At the DFT-r2SCAN level, a Zn atom (bonded to 4 O; 3.93 Å from the defect) at an O vacancy holding two H (charge 0; as two H on metals; the missing O was bonded to 2 In and 1 Ga; nearest metals Ga at 1.9 Å, In at 2.3 Å, In at 2.3 Å, In at 3.5 Å and Zn at 4.0 Å) in InGaZnO4 (amorphous, low density, 4.75 g/cm³) (remark: not checked against measurements; a learned potential made the glass; with the core hole its sign may differ) shows an initial-state Zn 1s binding energy relative to the average for zinc in the defect-free film of -0.12 eV and a Zn 1s binding energy shift without final-state effects, relative to the same atom in the absence of the defect of 0.06 eV.